DFT results

| Compound | Symmetry | Method | Remark | Elastic constant C11 [GPa] | Elastic constant C12 [GPa] | Elastic constant C13 [GPa] | Elastic constant C33 [GPa] | Elastic constant C44 [GPa] |
|---|---|---|---|---|---|---|---|---|
| Pd₂AsTe₃ | #164 | PET-OMat-S (machine-learned potential) | - | 74.81 | 55.51 | 25.83 | 47.22 | -11.80 |
| barium strontium ruthenium oxide (BaSrRu₂O₆) | #156 | SevenNet-0 (machine-learned potential) | - | 87.53 | 34.13 | 20.28 | 141.0 | -8.01 |
| BaZn₂Bi₂ intermetallic | #164 | BEEF-vdW | doubtful: the cell is unstable against strain in DFT | 54.71 | 17.76 | 19.58 | 49.95 | -4.21 |
| In₂Ga₃N₂Sb₃ | #160 | PET-MAD-S 1.6 (machine-learned potential) | - | 51.71 | 73.34 | 46.63 | 126.8 | 22.67 |
| SrZnSSe | #160 | DFT (PBEsol) | doubtful: the cell is unstable against strain in DFT | 53.56 | 90.33 | 43.20 | 103.4 | 8.08 |
| KIBr₂ | #194 | WC | - | 9.81 | 7.09 | 9.01 | 22.01 | 0.23 |
| yttrium nitride (Y₃N₂) | #166 | r2SCAN meta-GGA | doubtful: the cell is unstable against strain in DFT | 215.8 | 62.07 | 35.08 | 197.4 | -17.51 |
| Pt2AgCu3Al2 | R3m | EAM (force field) | - | 132.5 | 78.12 | 47.95 | 137.5 | 4.23 |